Computed values

* Ca-La-Ag compound CaLaAg<sub>3</sub> [Cmcm, orthorhombic], (131) face: DFT (r2SCAN) work function 3.15 eV
* K16Cd8OTe15 [Pmn21]: r²SCAN+rVV10 net magnetic moment 0.00 μB/atom
* Ti-Ni-Cu compound TiNi<sub>2</sub>Cu [I4/mmm, tetragonal], (100) face, non-spin-polarized: DFT (r2SCAN) work function 4.34 eV
* Hf-Pt-Bi compound HfPt<sub>5</sub>Bi<sub>2</sub> [I4/mmm, tetragonal]: DFT (r2SCAN) shear modulus 39 GPa, Young's modulus 103 GPa
* HgCd4O5 [I4/m]: DFT (r2SCAN) net magnetic moment 0.00 μB/atom
* PbSiC<sub>2</sub> [I-42d, tetragonal]: DFT (r2SCAN) net magnetic moment 0.00 μB/atom
* Na<sub>3</sub>CaCuMo<sub>3</sub>O<sub>12</sub> [Ia-3, cubic]: the study of doping limits (r²SCAN, against HSE06's band edges) n-type doping limit below the conduction-band bottom 2.60 eV
* iridium silicide Ir<sub>7</sub>Si<sub>4</sub> [R-3m, rhombohedral]: DFT (r2SCAN) volume 14.4 Å³/atom
* scandium zirconium nitride Sc<sub>4</sub>ZrN<sub>4</sub> [R-3m, rhombohedral], (10-14) face: DFT (r2SCAN) work function 2.73 eV
* LaYO<sub>2</sub>(CN<sub>2</sub>) [P2<sub>1</sub>/c, monoclinic], (311) face: r²SCAN+rVV10 semilocal electron affinity 1.68 eV, semilocal ionisation energy 5.29 eV
* (11-20)-oriented B<sub>2</sub>AsP surface [P3m1, trigonal]: r²SCAN+rVV10 surface energy 1.66 J/m2
* Cr3B2 [P4/mbm], (201) surface: DFT (r2SCAN) surface energy 2.97 J/m2